DFT results

AgMnSbO4F2 in P21/c
functional: r2SCAN+U+rVV10
ΔHf: -1.7 eV atom⁻¹

RhCu2O2F in P2/m
functional: r2SCAN meta-GGA
ΔHf: -0.9 eV atom⁻¹

Sr2MnS3 in Pnma
functional: r2SCAN meta-GGA
ΔHf: -2.0 eV atom⁻¹

In2GeTe4 in P21/m
functional: r2SCAN+rVV10
ΔHf: -0.3 eV atom⁻¹

CaSc2Si2 in P42/mnm
functional: r2SCAN meta-GGA
ΔHf: -0.6 eV atom⁻¹

AuRh5C4 in P21/m
functional: r2SCAN meta-GGA
ΔHf: 0.1 eV atom⁻¹

WTaCaC in Cmcm
functional: r2SCAN meta-GGA
ΔHf: -0.3 eV atom⁻¹

CuGe2N3 in Cmc21
functional: r2SCAN meta-GGA
ΔHf: 0.0 eV atom⁻¹

Rh2FeAl in Fm-3m
functional: r2SCAN meta-GGA
ΔHf: -0.7 eV atom⁻¹

ZrWMoO7 in P21
functional: r2SCAN+rVV10
ΔHf: -2.7 eV atom⁻¹

Ti5Mn2N8 in I4/mmm
functional: r2SCAN meta-GGA
ΔHf: -1.4 eV atom⁻¹

Sr3VO5 in I4/mcm
functional: HSE06 hybrid DFT
ΔHf: -2.9 eV atom⁻¹

V2ZrO6 in Pbca
functional: r2SCAN+U
ΔHf: -2.9 eV atom⁻¹

Mo2Zr2Si in P4/nmm
functional: r2SCAN meta-GGA
ΔHf: -0.2 eV atom⁻¹

TaGdO4 in P21/c
functional: r2SCAN meta-GGA
ΔHf: -3.5 eV atom⁻¹

In3AsS6 in P-1
functional: r2SCAN+rVV10
ΔHf: -0.6 eV atom⁻¹

IrBiO3 in P3m1, no spin
functional: r2SCAN+rVV10
ΔHf: -1.0 eV atom⁻¹

IrNiMoSi2 in Pnma
functional: r2SCAN meta-GGA
ΔHf: -0.3 eV atom⁻¹

Lu3Be2Si3 in Cmcm
functional: r2SCAN meta-GGA
ΔHf: -0.6 eV atom⁻¹

Na2MoTcO6 in Fm-3m
functional: r2SCAN+U
ΔHf: -2.0 eV atom⁻¹

Ag2AlIO6 in R3
functional: r2SCAN+rVV10
ΔHf: -1.1 eV atom⁻¹

SnInBSe5 in P-1
functional: r2SCAN+rVV10
ΔHf: -0.3 eV atom⁻¹

Rh4Mn4C in I4/mmm
functional: r2SCAN meta-GGA
ΔHf: -0.3 eV atom⁻¹

Al3LuO6 in P21/c, no spin
functional: r2SCAN meta-GGA
ΔHf: -3.4 eV atom⁻¹